Within MACE-MPA-0 (machine-learned potential), SrSiS3 (Pm-3m) is found to have a Hill shear modulus of 34.83 GPa, an E_VRH of 89.35 GPa, a single-crystal elastic constant C11 of 121.9 GPa, a single-crystal elastic constant C12 of 41.87 GPa, a single-crystal elastic constant C44 of 31.73 GPa and a Poisson's ratio (Voigt–Reuss–Hill average) of 0.283.
Within HSE06, Be2SnGePAs3 (P1) (at 1.5 GPa) is found to have a maximum distance from Ge to its first-shell neighbors of 2.438 angstrom and a volume change of -1.867 %.
Hg2Zn2S3Te (R3m) (-1% biaxial strain in the (11-20) plane) was studied in SOGGA, where its cell volume per atom equals 23.7 A^3/atom.
Within PBEsol, InAg2SnBi (C2/m) is found to have a density of states N(E) averaged over approximately EF ± 0.2 eV of 0.392 states/eV per atom, a Hill shear modulus of 11.54 GPa, an E_VRH of 32.60 GPa, a Poisson's ratio (Voigt–Reuss–Hill average) of 0.413, an isotropic aggregate VP of 2.947 km/s and an aggregate shear-wave velocity VS of 1.137 km/s.
Within PET-OMat-S (machine-learned potential), Ni3Al5 (C2/m) (-3% biaxial strain in the (001) plane) is found to have a strain-induced change in total energy of 11.36 meV per atom and a mean in-plane stress (negative in compression) of -4.559 GPa.
Within LDA, Sc5Sb4Se (I4/m) (+1.5% uniaxial strain along [100], other dimensions held) is found to have a computed electronic band gap of 0.00 eV.
Rh2Pt4In7Sn (Pm) was studied in PET-OMat-S (machine-learned potential), where its E_f equals -0.38 eV/atom.
Within PBEsol, Mg2Hg2S3Se (Cmm2) (on the lattice of Mg2Cd2S3Se) is found to have a ⟨dNN⟩ of 2.478 angstrom and a Hg-site bond length averaged over the 4 nearest neighbours of 2.564 angstrom.